Simulation summary

formula & space group & case & theory & remark & result \\
\hline
copper tin tungsten sulfide Cu$_6$SnWS$_8$ & F$\bar{4}$3m, no. 216 & - & r2SCAN meta-GGA & - & CBM effective mass 0.21 m0 \\
platinum antimonide Pt$_4$Sb & I4/m, no. 87 & - & r2SCAN meta-GGA & without LO-TO splitting & maximum zone-center phonon frequency (no LO-TO splitting) 158 1/cm \\
PdAu$_2$In intermetallic & P4/mmm, no. 123 & - & vdW-DF-C09 & - & lowest zone-center optical phonon frequency (negative if imaginary) 80.63 1/cm \\
BaYF5 & P4/mmm & - & G0W0+BSE & - & binding energy of the first direct exciton 1.205 eV; E$_{opt}$ (first bright exciton) 8.605 eV; refractive index n at 589 nm with electron-hole interaction 1.642 \\
sodium lithium zirconium selenide NaLi$_3$ZrSe$_4$ & P$\bar{4}$3m, no. 215 & - & WC & without LO-TO splitting & maximum zone-center phonon frequency (no LO-TO splitting) 417 1/cm \\
AuSbO$_4$ & C2/c, no. 15 & - & DFT (PBEsol) & - & Debye characteristic temperature from elastic data 244.8 K \\
ordered Mg$_{0.25}$Hg$_{0.5}$Zn$_{0.25}$Te & P3m1, no. 156 & with the lattice vectors of CdHg$_2$ZnTe$_4$ & PET-OMat-S+D3(BJ) (machine-learned potential) & without LO-TO splitting & maximum zone-center phonon frequency (no LO-TO splitting) 262 1/cm \\
zinc zirconium titanium nitride Zn$_3$Zr$_2$TiN$_6$ & P31m, no. 157 & - & r²SCAN+D3(BJ)-ATM & - & V/N 11.7 Å³ per atom \\